DFT results

The (221) surface of PdS2O7 [P-4n2] was studied in r2SCAN+rVV10, where its surface energy equals 0.4 J/m2. Within r²SCAN, the (011) face of orthorhombic ordered Rb0.5Li0.5NO3 [#19] is found to have a surface energy of 0.2 J/m2. orthorhombic SrLa3Ni2N4 [#38] was studied in PBEsol, where its formation energy equals -1.0 eV/atom. Within r2SCAN+rVV10, hexagonal lithium bromide [#194] is found to have a shear modulus of 18 GPa and a Young's modulus of 46 GPa. Experimentally, LiBr (NaCl structure, Fm-3m) has a Young's modulus of 37.67 GPa (polycrystal, 298 K, Voigt-Reuss-Hill average of single-crystal constants, from single-crystal elastic constants). Experimentally, LiBr (rock salt, Fm-3m) has a shear modulus of 15.06 GPa (295 K, Hill average of single-crystal elastic constants, ultrasonic pulse). CsNa3TiSe4 [P-43m] was studied in HSEsol, where its volume equals 37 Å³/atom. Within r²SCAN, tetragonal Li6Cu5AuAs2OCl2 [#123] is found to have a volume of 14 Å³/atom. cubic RhSCl [#216] was studied in r²SCAN, where its bulk modulus equals 41 GPa. Within r2SCAN+rVV10, monoclinic ZrTa2O7 [#15] is found to have a volume of 12 Å³/atom. BaMoO3 [P63/mmc] was studied in r²SCAN, where its density equals 6.72 g/cm³ and its energy above competing phases equals 36 meV/atom. Experiment gives BaMoO3 (cubic perovskite, Pm-3m) a density of 7.08 g/cm³ (theoretical density). Within r2SCAN+U+rVV10, murdochite (PbCu6O8) is found to have a volume of 13 Å³/atom. monoclinic Ru2AgP3 [#11] (spin-restricted) was studied in r2SCAN+rVV10, where its formation energy equals -0.5 eV/atom. Within r2SCAN+U, orthorhombic AgNiFeSnO5 [#36] is found to have a computed band gap of 1.3 eV. triclinic K3Mg4Ga4(NO)F24·H2O [#1] (start: HSE06) was studied in derived from G0W0 from HSE06, where its widening of HSE06's gap by G0W0 equals 4.13 eV. monoclinic Ba3FeWN5 [#15] was studied in r²SCAN, where its computed least direct gap equals 1.55 eV. Within HSE06, monoclinic GaMo2O6 [#7] is found to have a mean altermagnetic splitting in HSE06 of 0.022 eV. Within r²SCAN, orthorhombic CaIn2TiO6 [#62] is found to have a density of 5.57 g/cm³, an energy above competing phases of 112 meV/atom and a cohesive energy of 5.40 eV/atom. orthorhombic Li4HgS3 [#38] was studied in HSEsol, where its volume equals 18 Å³/atom. monoclinic Y5AsP3 [#8] was studied in HSE06, where its formation energy equals -1.6 eV/atom. triclinic Ag2MgO2 [#2] was studied in r2SCAN+rVV10, where its net magnetic moment equals 0.0 μB/atom. Within G0W0 from r2SCAN, before the exciton, orthorhombic Ac2NI3 [#60] is found to have a computed band gap by G0W0, before the exciton of 4.21 eV. Within r²SCAN, the (111) face of cubic Nb6BeSn [#200] is found to have a surface energy of 1.8 J/m2. Within r²SCAN, orthorhombic BaSrY2S5 [#55] is found to have a volume of 27 Å³/atom. La2HfO5 [C2/c] was studied in r²SCAN, where its bulk modulus equals 142 GPa. rhombohedral SrIn2Ge2As2 [#166] was studied in r2SCAN+rVV10, where its net magnetic moment equals 0.0 μB/atom. tetragonal Li3Y3SnF16 [#81] was studied in r²SCAN, where its formation energy equals -3.7 eV/atom. Within r²SCAN, rhombohedral Na2La2TiV3O12 [#155] is found to have a net magnetic moment of 0.1 μB/atom. Within GW (G0W0 from r2SCAN), monoclinic Rb2PbSn [#15] (start: r²SCAN) is found to have a computed band gap of 1.4 eV. The (11-23) face of rhombohedral TiCo2Be [#166] was studied in r²SCAN, where its surface energy equals 2.5 J/m2. monoclinic Fe2OCl4 [#12] was studied in r2SCAN+U+rVV10, where its volume equals 20 Å³/atom. tetragonal FeTiO3F [#76] was studied in r2SCAN+U, where its largest altermagnetic splitting equals 0.56 eV, its mean altermagnetic splitting equals 0.106 eV and its lead of the best altermagnetic order over the best other equals 24.9 meV per magnetic atom. monoclinic YSc3O6 [#11] was studied in r²SCAN, where its density equals 4.61 g/cm³, its energy above competing phases equals 42 meV/atom and its cohesive energy equals 7.15 eV/atom. triclinic Ti3S4F [#1] was studied in r2SCAN+rVV10, where its net magnetic moment equals 0.0 μB/atom.